## tetragonal Ac2MgO4 (I4/mmm), neutral vacant magnesium site, 35 atoms per supercell
DFT (PBEsol) results
remark: doubtful: the moment doesn't fit the electron count, so bands are partly filled on this k-mesh
computed widest gap near the Fermi level: 2.408 eV
computed gap between filled and empty levels: 0.000 eV

## γ-copper(II) molybdate (P-1), chromium substituting for copper (site 2 of 3), on 1 of 6 sublattice sites
r2SCAN meta-GGA results
computed widest gap near the Fermi level: 0.682 eV
computed gap between filled and empty levels: 0.000 eV

## monoclinic AuCuF5 (C2/c), neutral vacant fluorine site (next to 1 Au), 28 atoms per supercell
HSE06 hybrid DFT results
remark: doubtful
computed widest gap near the Fermi level: 2.237 eV
computed gap between filled and empty levels: 2.237 eV
net spin moment of the cell: 3 μB
largest spin moment on one atom: 0.839 μB

## orthorhombic ordered Cd0.75Zn0.25Se0.5Te0.5 (Amm2), antimony substituting for tellurium, on 1 of 8 sublattice sites
HSE06 hybrid DFT results
computed widest gap near the Fermi level: 0.955 eV
computed gap between filled and empty levels: 0.000 eV

## monoclinic AlB6N7 (C2), neutral vacant nitrogen site (site 3 of 4), 56 atoms per supercell
HSE06 hybrid DFT results
computed widest gap near the Fermi level: 2.563 eV
computed gap between filled and empty levels: 1.411 eV
net spin moment of the cell: 1 μB
largest spin moment on one atom: 0.091 μB

## monoclinic As7B3Ga4 (Cm), indium substituting for gallium (site 3 of 4), on 1 of 12 sublattice sites
r2SCAN+rVV10 results
remark: doubtful: the cell isn't fully relaxed
computed widest gap near the Fermi level: 0.315 eV
computed gap between filled and empty levels: 0.315 eV

## monoclinic AsCd2Mg2Te7Zn4 (Cm), long dopant–dopant distance
HSE06 hybrid DFT results
computed widest gap near the Fermi level: 1.888 eV
computed gap between filled and empty levels: 0.000 eV

## tetragonal KSe4TaTl2 (I-42m)
GW (G0W0 from r2SCAN) results
computed widest gap near the Fermi level: 3.123 eV
computed gap between filled and empty levels: 3.123 eV